Simulation summary

[HSE06 with spin-orbit coupling] SnSe (#166): Eg (HSE06+SOC) = 0.00 eV, signed inversion gap at the HSE06 level (positive if normal, negative if inverted) = 0.00 eV, topological gap (HSE06) = 0.00 eV
[HSE06 with spin-orbit coupling] AlBiLuTe3 (#164): Eg (HSE06+SOC) = 0.35 eV, topological gap (HSE06) = 0.35 eV
[HSE06 with spin-orbit coupling] rhombohedral Bi2Te3 (#166): Eg (HSE06+SOC) = 0.18 eV, signed inversion gap at the HSE06 level (positive if normal, negative if inverted) = -0.65 eV, topological gap (HSE06) = 0.18 eV
[HSE06 with spin-orbit coupling] TcYB2 (#62): Eg (HSE06+SOC) = 0.00 eV, signed inversion gap at the HSE06 level (positive if normal, negative if inverted) = -0.09 eV